First-principles data

Formula	Symmetry	Case	Theory	Remark	HSE06 valence band offset (hole barrier) from cubic SiC [eV]	Minimum band offset relative to cubic SiC at the most stable surface (HSE06) [eV]
NdHfSbO6	P312	(11-22) surface	band alignment (HSE06, as a correction to r2SCAN)	about 1.9 eV less on a face of like energy; 4f levels left out	1.17	1.17